Within rev-vdW-DF2, the reaction Rh(cod)Cp(g) + 13/2 N2H4(g) → Rh(s) + 13 HCN(g) + 15 H2(g) (cod: 1,5-cyclooctadiene) (remark: this method missed its lab check, putting depositions too far uphill) is found to have a reaction energy (electronic) of 15.48 eV, a free energy of reaction, ΔG_r, at 200 °C and a partial pressure of 1 bar for each gas of -2.65 eV, a free energy of reaction, ΔG_r, at 300 °C and a partial pressure of 1 bar for each gas of -5.56 eV and a free energy of reaction, ΔG_r, at 400 °C and a partial pressure of 1 bar for each gas of -8.52 eV. an O vacancy holding one H in amorphous In-Ga oxide (In:Ga = 1:5) (mean over sites) was studied in HSE06 (relaxed in HSE06) (remark: a learned potential made the glass; not checked against measurements; the RPA puts such levels lower in energy; some of its traps are shallow in r2SCAN, and may ionise in a larger cell), where its transition level (-/+) below E_c equals -0.31 eV and its energy of the conduction band minimum relative to the (+1/-1) transition level, after any downhill hop at each charge equals -0.43 eV.